According to r2SCAN+SOC, In substituting for Ge (site 7 of 10) in Ge5SiC [Imm2] (10% In) (remark: doubtful) has a density of electronic states g(E) within roughly 0.4 eV on either side of the Fermi level of 0.133 states/eV per atom.
At the r2SCAN level, a phosphorus dopant on a sulfur site (5-fold site) in RhCo8S8 [I4/mmm] (1 in 16) shows a ΔE_sub of 0.09 eV.
According to r2SCAN, a sulfur dopant on a tellurium site (next to 1 Ge and 2 Sb) in a sheet of GeSbTe3 (16.7% S) has a density of electronic states g(E) within roughly 0.4 eV on either side of the Fermi level of 0.435 states/eV per atom.
According to HSE06, Sr3In7Ga4 [P-1] has a density of electronic states g(E) within roughly 0.4 eV on either side of the Fermi level of 0.300 states/eV per atom.
According to r2SCAN, TiHf2NbC4 [P2/m] has a density of electronic states g(E) within roughly 0.4 eV on either side of the Fermi level of 0.228 states/eV per atom.
At the HSE12 level, the (101) surface of Pt2Ag3 [I4/mmm] (11.0 Å film) shows a workfunction of 4.69 eV.
According to PBEsol, SrNbIr2Al [I-4m2] has a density of electronic states g(E) within roughly 0.4 eV on either side of the Fermi level of 0.800 states/eV per atom.
According to OFR2, neutral interstitial helium in LiBa3Nb2O9 [P-3m1] (30-atom cell, from the pure elements) (remark: doubtful: it includes the strain energy of another functional's geometry) has a defect formation energy of 0.01 eV.
At the PBEsol level, a phosphorus dopant on a tellurium site in NiTe (nickel monotelluride) [R3m] (1 in 15) shows a density of electronic states g(E) within roughly 0.4 eV on either side of the Fermi level of 0.519 states/eV per atom.
At the TASK level, a neutral magnesium vacancy in LiMgBN2 [I-4m2] (45-atom cell) shows a M_tot per cell of 2 μ_B and a max. atomic spin moment ms of 0.210 μ_B.
According to GAM, a tantalum dopant on a zirconium site in ZrWO4 [I41/amd] (1 in 4) has a ΔE_sub of 3.28 eV.
According to r2SCAN, a (100) slab of RaMnSbF [P4/nmm] (4.5 Å film) (remark: not the ground state) has a net magnetic moment μ of 1.00 μB/atom.